Calculated properties

- MnCo<sub>2</sub>Sb (Fm-3m, cubic), lattice parameters set to Co<sub>2</sub>MnGa values: DFT-PBEsol density of states within about 0.2 eV of the Fermi level 0.947 states/eV per atom, mean Fermi velocity 2.407 10⁵ m/s, spin polarisation near the Fermi level -53.24 %, largest spin moment on one atom 3.140 μB
- NbHfN<sub>2</sub> (P-6m2, hexagonal): DFT-PBEsol formation energy -1.61 eV per atom
- tetragonal CuKN₂Ti (P4̄m2), on the lattice of RbCuTiN2: DFT-PBEsol mean distance to the nearest neighbour 2.190 Å, mean distance from the K site to its 10 nearest neighbours 3.220 Å
- TiMo (Cmmm), +2.25% shear strain between [100] and [010]: DFT-PBEsol density of states within about 0.2 eV of the Fermi level 1.144 states/eV per atom, mean Fermi velocity 4.624 10⁵ m/s, energy relative to the unstrained cell 1.212 meV/atom, shear stress 1.146 GPa
- GeSiO<sub>4</sub> (P2<sub>1</sub>, monoclinic), shear strain of +1.5% between the [001] and [010] directions: DFT-PBE (remark: doubtful) hole mass (harmonic mean over directions) 2.857 m_e
- MnBaO<sub>2</sub>S (P4/mmm, tetragonal): DFT-PBEsol volume 15.0 Å³ per atom
- Al2NP (Pmc21): DFT-PBE lowest optical phonon at the zone centre (negative if imaginary) 137.1 cm⁻¹
- B20 CoSi (P213): DFT (LDA) volume 10.3 Å³ per atom
- FeRuTi<sub>2</sub> (P4/mmm, tetragonal): DFT (r2SCAN) calculated band gap 0.00 eV
- Ge<sub>2</sub>CO<sub>6</sub> (C222, orthorhombic): DFT (r2SCAN) volume 13.0 Å³ per atom
- BeCdH<sub>2</sub>F<sub>2</sub> (Cmmm, orthorhombic): PBE+D3(BJ) volume 12.0 Å³ per atom
- Al<sub>6</sub>HgCuGd<sub>2</sub> (P4mm, tetragonal): PBE+U volume 19.8 Å³ per atom
- Ni<sub>6</sub>Ho<sub>3</sub>Si<sub>2</sub> (Im-3m, cubic): DFT-PBE formation energy -0.67 eV per atom
- wurtzite AlN, uniaxial strain ε = -3% along [11-20]: HSE06@PBE calculated band gap 5.56 eV [expt.: unstrained AlN (wurtzite, P63mc): band gap 6.2 eV (300 K, direct)]
- SnZrS<sub>2</sub>Se<sub>2</sub>, freestanding sheet, isotropic in-plane strain of -3%: DFT-PBE mean distance to the nearest neighbour 2.586 Å, height between the outermost atoms 3.310 Å, shortest distance from S to its first shell of neighbours 2.504 Å, longest distance from S to its first shell of neighbours 2.741 Å
- GaIn<sub>3</sub>TeSe<sub>3</sub> (P3m1, trigonal), uniaxial strain ε = -1% along [0001]: PBE+D3(BJ) mean transverse strain 0.147 %
- Pb<sub>3</sub>Se<sub>2</sub>Te (Immm, orthorhombic): DFT-PBEsol (remark: doubtful: it includes the strain energy of another functional's geometry) formation energy -0.46 eV per atom
- SnZnO<sub>2</sub> (P4mm, tetragonal): PBE+D3(BJ) volume 16.8 Å³ per atom
- In2Al4As4BiP (P3m1): DFT (r2SCAN) density of states within about 0.4 eV of the Fermi level 0.133 states/eV per atom
- NiTi<sub>3</sub>Si<sub>8</sub> (Pm-3m, cubic): DFT (LDA) Poisson's ratio (Hill average) 0.373, longitudinal speed of sound in a polycrystal 6.425 km/s, transverse speed of sound in a polycrystal 2.892 km/s, elastic Debye temperature 386.6 K
- Cu2Re2PAs (P4mm), on the lattice of Cu2Mn2PAs: DFT-PBEsol density of states within about 0.2 eV of the Fermi level 0.826 states/eV per atom, spin polarisation near the Fermi level 8.90 %, largest spin moment on one atom 0.328 μB
- VHf<sub>2</sub>N<sub>3</sub> (P-3m1, trigonal): PET-MAD-S 1.6 (machine-learned potential) formation energy -1.68 eV per atom
- Al<sub>4</sub>SbAs<sub>3</sub> (P-43m, cubic), uniaxial strain ε = +1.5% along [001]: hybrid DFT (HSE06) calculated smallest direct gap 1.371 eV
- CrTi<sub>2</sub>Cs<sub>3</sub>F<sub>12</sub> (Amm2, orthorhombic): PET-OMat-S (machine-learned potential) (remark: without LO-TO splitting) highest zone-center phonon frequency 601 cm⁻¹
- AlAuH<sub>4</sub> (Cmmm, orthorhombic): PBE+D3(BJ) density 6.201 g/cm³, mean distance to the nearest neighbour 1.639 Å, lattice constant a 5.321 Å, lattice constant b 6.901 Å, lattice constant c 3.325 Å, mean distance from the Al site to its 2 nearest neighbours 1.614 Å
- AlGaInP<sub>3</sub> (Imm2, orthorhombic): PBE+D3(BJ) longitudinal speed of sound in a polycrystal 5.921 km/s, transverse speed of sound in a polycrystal 3.318 km/s, elastic Debye temperature 392.4 K
- GeSb<sub>2</sub>SeTe<sub>3</sub>, freestanding sheet, in-plane uniaxial ε = +2.4%, ⊥ shortest lattice translation: DFT (LDA) calculated band gap 0.44 eV
- Ga<sub>5</sub>InPAs<sub>5</sub> (Cm, monoclinic): MACE-MPA-0+D3(BJ) (machine-learned potential) shear modulus (Hill average) 32.71 GPa, Young's modulus (Hill average) 85.34 GPa, Poisson's ratio (Hill average) 0.305, Vickers hardness (empirical estimate) 4.939 GPa, longitudinal speed of sound in a polycrystal 4.760 km/s, transverse speed of sound in a polycrystal 2.523 km/s
- GaCuF<sub>4</sub> (R-3m, rhombohedral): DFT (LDA) net magnetic moment 0.01 μB per atom
- ErScAuGa (F-43m): PET-OMat-S (machine-learned potential) (remark: without LO-TO splitting) highest zone-center phonon frequency 162 cm⁻¹
- VN (Fm-3m, cubic): DFT-PBE density of states within about 0.2 eV of the Fermi level 0.801 states/eV per atom, mean Fermi velocity 4.584 10⁵ m/s
- Zr3Cu4Pb2 (P-62m): DFT-PBEsol volume 17.9 Å³ per atom